Calculated properties

We ran DFT (r2SCAN) on Heusler Fe2VAl and found that its crystal density is 6.96 g cm⁻³, its signed distance to the hull of all other phases (positive above) is -43 meV per atom and its atomization energy per atom is 4.66 eV/atom.

We ran r2SCAN+rVV10 on Al7RuSi16O42(O2)3 (P1, No. 1) and found that its crystal density is 2.91 g cm⁻³, its signed distance to the hull of all other phases (positive above) is 78 meV per atom and its atomization energy per atom is 6.26 eV/atom.

When Sr3GeO5 (R3m) is calculated with r2SCAN+rVV10, the crystal density is 5.05 g cm⁻³, the signed distance to the hull of all other phases (positive above) is 45 meV per atom and the atomization energy per atom is 5.50 eV/atom.

We ran r2SCAN+rVV10 on InSbTe2 (R-3m) and found that its crystal density is 6.52 g cm⁻³, its signed distance to the hull of all other phases (positive above) is 89 meV per atom, its atomization energy per atom is 2.81 eV/atom and its density of states at the Fermi level is 0.05 per eV per atom.

When MgZr2N3 (Immm, No. 71) is calculated with DFT (r2SCAN), the crystal density is 5.94 g cm⁻³, the signed distance to the hull of all other phases (positive above) is 14 meV per atom, the atomization energy per atom is 6.30 eV/atom and the density of states at the Fermi level is 0.20 per eV per atom.

We ran DFT (r2SCAN) on YIr3 (P6_3/mmc, No. 194) and found that its crystal density is 15.77 g cm⁻³, its signed distance to the hull of all other phases (positive above) is 12 meV per atom, its atomization energy per atom is 7.00 eV/atom and its density of states at the Fermi level is 0.83 per eV per atom.

We ran DFT (r2SCAN) on V5S6 (C2/m, No. 12) and found that its crystal density is 4.10 g cm⁻³, its signed distance to the hull of all other phases (positive above) is 21 meV per atom and its atomization energy per atom is 5.03 eV/atom.

When Ag2MgHfO4 (C2/c, No. 15) is calculated with DFT (r2SCAN), the crystal density is 7.41 g cm⁻³, the signed distance to the hull of all other phases (positive above) is 0 meV per atom and the atomization energy per atom is 5.37 eV/atom.

When YZrAs2 (P6_3/mmc, No. 194) is calculated with DFT (r2SCAN), the crystal density is 6.08 g cm⁻³, the signed distance to the hull of all other phases (positive above) is 34 meV per atom, the atomization energy per atom is 5.43 eV/atom and the density of states at the Fermi level is 0.27 per eV per atom.

We ran DFT (r2SCAN) on BiAuO2 (Pnma) and found that its crystal density is 10.16 g cm⁻³, its signed distance to the hull of all other phases (positive above) is 82 meV per atom and its atomization energy per atom is 3.63 eV/atom.

We ran DFT (r2SCAN) on CsPd4Se2Cl4 (I-42m, No. 121) and found that its crystal density is 4.90 g cm⁻³, its signed distance to the hull of all other phases (positive above) is 16 meV per atom, its atomization energy per atom is 3.33 eV/atom and its density of states at the Fermi level is 0.21 per eV per atom.

When Zr2VAl3 (R-3m, No. 166) is calculated with DFT (PBEsol), the crystal density is 5.02 g cm⁻³, the signed distance to the hull of all other phases (positive above) is 27 meV per atom and the density of states at the Fermi level is 0.41 per eV per atom.